CdSc2S4 (Fd-3m) / r2SCAN meta-GGA / lattice thermal conductivity in its best direction at 300 K by the Boltzmann equation in r2SCAN 6.78 W/(m K)
Ni5Os2 (C2/c) / r2SCAN meta-GGA / net magnetic moment 0.00 μB/atom
(211) Pd2Se surface (Pnma) / r2SCAN meta-GGA / surface energy 0.55 J/m2
ruarsite (RuAsS) (P21/c), (001) surface / r2SCAN+rVV10 / surface energy 1.51 J/m2
LuVO3 perovskite / r2SCAN+U, with HSE06's ε∞ / highest vibration at Γ, with the longitudinal shift 717 cm⁻¹ / static birefringence 1.03
La2O2(SO4) (C2/c), (101) surface / r2SCAN+rVV10 / surface energy 0.86 J/m2
HgSnS (P21/m) / HSE06 hybrid DFT / calculated band gap 0.78 eV
Hf5ZnSb3 (P63/mcm) / r2SCAN+rVV10 / net magnetic moment 0.00 μB/atom
Ta3FeRu2 (Cmmm) / r2SCAN meta-GGA / volume 15.4 Å³/atom
Bi2Te2Se (R-3m), temperature: 600, bands: hse06, carriers: electrons, doping: 19 / AMSET without the carriers' screening of phonons (r2SCAN's bands fitted to HSE06's, without spin-orbit coupling) / share of polar phonons in the pure crystal's scattering of electrons at 600 K 94 % / rate at which polar phonons scatter electrons in the pure crystal at 600 K 59.9 per ps / conductivity with 10¹⁹ electrons per cm³ at 600 K by AMSET 228 S/cm / Seebeck coefficient with 10¹⁹ electrons per cm³ at 600 K by AMSET -155 μV/K
LaNi3Ge2 (P63/mmc) / r2SCAN meta-GGA / formation energy -0.58 eV/atom
CeCoGe2 (Cmcm) / r2SCAN meta-GGA / shear modulus 54 GPa / Young's modulus 135 GPa
CuHg2AlSe4 (I-4) / r2SCAN+rVV10 / volume 24.8 Å³/atom
Zn2SnSiN4 (Pmn21) / r2SCAN meta-GGA / density 5.90 g/cm³ / energy above competing phases 21 meV/atom / cohesive energy 4.26 eV/atom
Ag5ScF8 (C2) / HSE06 hybrid DFT / calculated least direct gap 2.85 eV
CuMg2InS4 (Pmn21) / r2SCAN meta-GGA / volume 22.0 Å³/atom